DFT results

Q: What does PBEsol on HSE06 geometries give for Sb_N in beta-silicon nitride (P6₃/m) (charge -1, spin 1/2, on the N site with 3 Si at a mean 1.74 Å, about Cs symmetry, nucleus: Si with 3 N at 1.76 to 1.83 Å and 1 Sb at 2.36 Å, with the most spin) (remark: this charge is never the stable one; the isotropic part lacks core polarization)?
A: The Si-29 contact hyperfine constant is -464 MHz and the anisotropic part b of the silicon-29 hyperfine interaction (where A∥ = a + 2b) is -27.7 MHz.

Q: What does HSE06 give for C on Si's site next to Sb on Si's site in diamond cubic Si (Fd-3m) (charge 0, spin 1/2, about C3v symmetry, nucleus: Si with 4 Si at 2.35 to 2.37 Å, 5.63 Å from the atom with the most spin, mean of 3 alike) (remark: the isotropic part lacks core polarization)?
A: The Si-29 contact hyperfine constant is -20.4 MHz and the anisotropic part b of the silicon-29 hyperfine interaction (where A∥ = a + 2b) is -0.86 MHz.

Q: What does r²SCAN on HSE06 geometries give for Zn_Si in 4H-silicon carbide (P6₃mc) (4H polytype, charge -1, spin 1/2, on the hexagonal site of Si, about Cs symmetry, nucleus: Si with 4 C at 1.86 to 1.90 Å, 1.86 Å from the atom with the most spin, mean of 2 alike) (remark: the isotropic part lacks core polarization)?
A: The Si-29 contact hyperfine constant is 23.9 MHz and the anisotropic part b of the silicon-29 hyperfine interaction (where A∥ = a + 2b) is -0.70 MHz.

Q: What does DD-PBE0 on HSE06 geometries give for P_Si in α-quartz silicon dioxide (P3₂21) (charge 0, spin 1/2, about C2 symmetry, nucleus: Si with 4 O at 1.61 Å, 4.63 Å from the atom with the most spin) (remark: this charge is never the stable one; the isotropic part lacks core polarization)?
A: The Si-29 contact hyperfine constant is -0.03 MHz and the anisotropic part b of the silicon-29 hyperfine interaction (where A∥ = a + 2b) is -0.22 MHz.